DFT results

When a Pt atom occupying an Au lattice site (next to 4 Al, 1 Au and 5 Mn) in Mn2Au3Al (P4mm) (site fraction 1/12) is calculated with HSE06 (remark: doubtful: it includes the strain energy of another functional's geometry), the substitution energy is -1.32 eV. We ran PBEsol on a Fe atom occupying an Ir lattice site in TiTaIr2Co4 (P4mm) (site fraction 1/8) and found that its substitution energy is 0.61 eV. When Sb substituting for S (next to 3 Zr) in ZrSnS2Se2 (P3m1) (1 in 8) is calculated with rev-vdW-DF2, the substitution energy is 2.84 eV. When a Lu atom occupying an Y lattice site in Mg3Y3CuSi2 (P-62m) (site fraction 1/9) is calculated with r²SCAN+SOC (remark: doubtful: it includes the strain energy of another functional's geometry), the substitution energy is 0.21 eV.